Calculations on a Li$_{\mathrm{Mg}}$ center in MgPt$_2$Ga in I4/mmm, no. 139 (1 out of 8) with HSE yield an energy of substitution of -0.07 eV.
Calculations on a Hf$_{\mathrm{In}}$ center (next to 2 As and 2 Sb) in In$_3$GaAs$_3$Sb in Pm, no. 6 (1 out of 12) with SevenNet-l3i5 (machine-learned potential) yield an energy of substitution of 0.22 eV.
With SevenNet-l3i5 (machine-learned potential), we obtain for a Ba$_{\mathrm{Sr}}$ center in SrYIr$_4$ in F$\bar{4}$3m, no. 216 (1 out of 4) an energy of substitution of 1.00 eV.
Calculations on B substituting for C (site 5 of 6) in TiMo3Si2C6 in P3m1 (1 in 24) with GGA-PBEsol (remark: doubtful: the cell isn't fully relaxed) yield an energy of substitution of 0.59 eV.
With GGA-PBEsol, we obtain for C substituting for S (site 1 of 3) in GeS2 in Fdd2 (1 in 24) an energy of substitution of 5.03 eV.
Calculations on Bi substituting for In (next to 2 In and 10 Sr) in Sr7In3O2 in P2/m (1 in 6) with GGA-PBEsol yield an energy of substitution of -0.78 eV.
With HSE, we obtain for a Sn$_{\mathrm{Ga}}$ center (4-fold site) in Ga$_2$Al$_4$N$_3$P$_3$ in P3m1, no. 156 (1 out of 8) (remark: doubtful) an energy of substitution of 2.22 eV.
With r²SCAN, we obtain for a S$_{\mathrm{O}}$ center in Ba$_2$Y$_2$Ge$_2$O in I4/mmm, no. 139 (1 out of 5) (remark: doubtful) an energy of substitution of 2.82 eV.
Calculations on a Sb$_{\mathrm{Ti}}$ center in Cs$_2$Ag$_2$TiS$_4$ in P4$_2$/mcm, no. 132 (1 out of 4) with SCAN+rVV10 (remark: doubtful: it includes the strain energy of another functional's geometry) yield an energy of substitution of 5.59 eV.
With r²SCAN, we obtain for a Bi$_{\mathrm{Sb}}$ center in Ba$_2$LaSbO$_6$ in C2/m, no. 12 (1 out of 4) (remark: doubtful) an energy of substitution of 2.74 eV.
Calculations on a Cr$_{\mathrm{Mn}}$ center in Nb$_3$MnS$_6$ in P6$_3$22, no. 182 (1 out of 4) with PET-OMat-S (machine-learned potential) yield an energy of substitution of -0.06 eV.
Calculations on a W$_{\mathrm{Ta}}$ center (site 1 of 4) in Ta$_5$Mo$_3$ in I4mm, no. 107 (1 out of 20) with TM (remark: doubtful: it includes the strain energy of another functional's geometry) yield an energy of substitution of -0.01 eV.
With PET-MAD-S 1.6 (machine-learned potential), we obtain for a Sn$_{\mathrm{Ga}}$ center (site 5 of 6) in In$_2$Ga$_6$P$_7$As in R3m, no. 160 (1 out of 18) an energy of substitution of 1.08 eV.
With GGA-PBEsol, we obtain for a Hf$_{\mathrm{Gd}}$ center in gadolinium titanate pyrochlore (1 out of 8) an energy of substitution of 1.18 eV.
With r2SCAN+SOC, we obtain for a Sr$_{\mathrm{Y}}$ center in CaY$_2$Al$_9$ in R$\bar{3}$m, no. 166 (1 out of 8) an energy of substitution of 1.16 eV.
With PET-OMat-S (machine-learned potential), we obtain for a Sb$_{\mathrm{Si}}$ center in NbNi$_9$Si$_2$ in P4/mmm, no. 123 (1 out of 8) an energy of substitution of 1.47 eV.
With r²SCAN, we obtain for a Fe$_{\mathrm{Cu}}$ center in CuSiO$_3$ (copper(II) metasilicate) in Pmma, no. 51 (1 out of 8) (remark: not the ground state; doubtful: it includes the strain energy of another functional's geometry) an energy of substitution of -0.23 eV.
With GGA-PBEsol, we obtain for a Ga$_{\mathrm{Be}}$ center in Sr$_3$BeN$_2$O in P4/mmm, no. 123 (1 out of 4) an energy of substitution of 1.95 eV.
With SCAN+rVV10, we obtain for a Si$_{\mathrm{Sn}}$ center in MgAg$_2$SnTe$_4$ in I$\bar{4}$, no. 82 (1 out of 5) (remark: doubtful: it includes the strain energy of another functional's geometry) an energy of substitution of 0.28 eV.
Calculations on a Si$_{\mathrm{Ge}}$ center (next to 6 Pd and 3 Sc) in ScPdGe in P31m, no. 157 (1 out of 9) with PET-MAD-S 1.6 (machine-learned potential) yield an energy of substitution of -0.25 eV.
Calculations on Se substituting for O (site 2 of 2) in NaZnSO4F in C2/c (1 in 16) with SCAN (remark: doubtful: it includes the strain energy of another functional's geometry) yield an energy of substitution of 3.94 eV.
With SevenNet-0 (machine-learned potential), we obtain for a Re$_{\mathrm{Ta}}$ center in TaMoN in P4/nmm, no. 129 (1 out of 8) an energy of substitution of 3.13 eV.
With PBEsol+D3, we obtain for a F$_{\mathrm{O}}$ center (2-fold site) in RbIO$_3$ (rubidium iodate) in Pmn2$_1$, no. 31 (1 out of 24) (remark: doubtful: it includes the strain energy of another functional's geometry) an energy of substitution of -1.32 eV.
Calculations on a Cd$_{\mathrm{Ga}}$ center in MgPd$_2$Ga in P4/mmm, no. 123 (1 out of 8) with DFT-LDA (remark: doubtful: it includes the strain energy of another functional's geometry) yield an energy of substitution of 0.35 eV.